Simulation summary

Within HSE06, the Ca_Ga–Si_Ga center in α-GaN (charge +1, spin 1/2, about C1 symmetry, nucleus: N with 4 Ga at 1.93 to 1.96 Å, 2.89 Å from the atom with the most spin) is found to have a principal component of A(¹⁴N) with the smallest absolute value of 0.65 MHz, a ¹⁴N principal hyperfine coupling constant (middle by magnitude) of 0.66 MHz, a principal ¹⁴N hyperfine coupling constant of largest magnitude of 11.0 MHz and a core spin-polarisation contribution to the ¹⁴N Fermi contact term of -3.40 MHz.
The C_S–N_S center in tungstenite (WS2) (P6_3/mmc, no. 194) (2H polytype, at the measured lattice, charge -1, C3v symmetry, local vibrational mode: the 3rd highest of 4, 2-fold degenerate) was studied in RPBE, where its wave number within the harmonic approximation equals 640 cm^-1.
A surface Rh atom (bonded to 9 Rh, and to C of the adsorbate; level with the adsorbate-free surface's top heavy atom) beside intact adsorbed RuCp2 on bare Rh(111) (coverage 1.01 per nm²) was studied in PBEsol ΔSCF on r2SCAN+rVV10 geometries (remark: its lab check passed, but had no case like this; partly dissociated, with a bond stretched by over 18%; at best metastable, as a reacted form is lower), where its Rh 3d5/2 binding energy (referenced to the Fermi level, calibrated to one measured line) equals 307.02 eV and its Rh 3d5/2 relative binding energy (substrate line set to zero) equals -0.20 eV.
Sb on Mo's site in amorphous Mo2C (mean over sites) was studied in r²SCAN (remark: not checked against measurements; a learned potential made the glass), where its substitutional energy with respect to bulk antimony and bulk molybdenum equals 1.55 eV.
Within r²SCAN, cleavage along the (11-21) plane of Si3N4 (P6_3/m, no. 176) (β-Si3N4 structure type, cut between atomic planes spaced 0.52 Å, symmetric Si termination) is found to have a broken-bond density of 12.7 per nm² and a P-wave modulus perpendicular to the plane of 443 GPa.
The band of the Si-N stretch of NH2 bonded to Si (mixed with the motion of the slab's own bonds; 7 modes per cell) at the reacting site before the step N-H* + HfCl4 → N-HfCl3* + HCl on α-cristobalite SiO2(101) at a coverage of 4.9 NH2 nm⁻² (cell area 1.6 nm²) was studied in r2SCAN+rVV10 (remark: not checked against measurements; one of several forms of this termination), where its infrared intensity I⊥ (per cell, field perpendicular to the surface plane) equals 260 km/mol.
Within r2SCAN molecular dynamics, the recoil ejection of Ga from the surface of reconstructed β-Ga2O3(010) surface, free of adsorbates (Ga held by 4 Ga-O bonds to the surface, 0.29 Å below the outermost atom, knocked at 50° to the outward normal with a random open azimuth, 20.55 eV recoil, single trajectory, 1.37 nm² slab cell, 0 K) is found to have a mag. moment on the Ga (atomic spheres, 11.1 fs) of 0.00 μ_B, a mag. moment on the Ga (atomic spheres, 23.45 fs) of 0.28 μ_B, a mag. moment on the Ga (atomic spheres, 35.25 fs) of 0.00 μ_B, a mag. moment on the Ga (atomic spheres, 49.18 fs) of 0.01 μ_B, a mag. moment on the Ga (atomic spheres, 65.44 fs) of 0.00 μ_B and a mag. moment on the Ga (atomic spheres, 80.62 fs) of 0.00 μ_B.
Within r2SCAN with half a core hole, the O atom (of those within 4 Å) whose 1s level changes most at an O vacancy (charge +2) in amorphous gallium zinc oxide with an atomic Ga:Zn ratio of 2:1 (remark: such values missed their lab check; a learned potential made the glass; some sites include a lasting rearrangement of the glass) is found to have a 1-standard-deviation spread in the center of gravity of the O K-edge absorption spectrum over 34 sites of 0.26 eV, a center of gravity of the O K-edge absorption between 528 and 548 eV, averaged over the 14 sites with 2 Ga and 1 Zn nearest neighbors (1 eV broadening, calibrated against the experimental ZnO peak) of 539.09 eV, a center of gravity of the O K-edge absorption between 528 and 548 eV, averaged over the 3 sites with 2 Ga and 2 Zn nearest neighbors (1 eV broadening, calibrated against the experimental ZnO peak) of 539.08 eV, a centroid of the O K-edge X-ray absorption spectrum between 528 and 548 eV, broadened by 1 eV, aligned to the experimental peak of ZnO and averaged over the 9 sites where O is coordinated by 3 Ga of 539.17 eV, a center of gravity of the O K-edge absorption between 528 and 548 eV, averaged over the 3 sites with 3 Ga and 1 Zn nearest neighbors (1 eV broadening, calibrated against the experimental ZnO peak) of 539.25 eV and a center of gravity of the O K-edge absorption between 528 and 548 eV, averaged over the 3 sites with 1 Ga and 3 Zn nearest neighbors (1 eV broadening, calibrated against the experimental ZnO peak) of 538.80 eV.
the reaction MoH2Cp2(g) + 2/3 Si3H8(g) → MoSi2(s) + 2 CpH(g) + 8/3 H2(g) was studied in optB88-vdW//rev-vdW-DF2 (remark: this method missed its lab check, putting depositions too far uphill), where its electronic energy change of the reaction, ΔE equals -1.34 eV, its ΔrG at 200 °C, pi = 1 bar for every gas equals -3.06 eV, its ΔrG at 300 °C, pi = 1 bar for every gas equals -3.41 eV and its ΔrG at 400 °C, pi = 1 bar for every gas equals -3.75 eV.
the reaction Ir(MeCp)* → Ir(cyclo[C(CH2)CHCHCHCH])* + H* on Ir(211) was studied in harmonic transition-state theory on optB88-vdW//rev-vdW-DF2 (remark: the same calculation in rev-vdW-DF2 missed its lab check on barriers; an adsorbate's ring lies on the surface, and has nearly left its metal), where its log10 of the site-normalized backward rate constant in s⁻¹ at unit coverages, 300 °C equals 0.4.
Cl on C's site next to vanadium (V, which isn't a vacancy) on Si's site in 4H-SiC (P63mc) (4H polytype, charge -1, spin 3/2, on the hexagonal site of C and the hexagonal site of Si, about Cs symmetry, nucleus: Si with 4 C at 1.84 to 1.91 Å, 2.78 Å from the atom with the most spin) was studied in HSE06 (remark: the isotropic part lacks core polarization), where its ²⁹Si isotropic hf coupling (Axx + Ayy + Azz)/3 equals -9.35 MHz and its A_dip(²⁹Si) (A∥ = A_iso + 2A_dip) equals 0.75 MHz.
Within r2SCAN+rVV10//rev-vdW-DF2, the reaction Al(N(CH3)2)(dmap)* → Al(N(CH3)2)* + dmap* on Al/Cu-terminated η2-CuAl(001) (axes b < c < a) (dmap: 1-dimethylamino-2-propoxide) (remark: the same calculation in rev-vdW-DF2 missed its lab check) is found to have an Ea from the adsorbed reactant of 2.19 eV.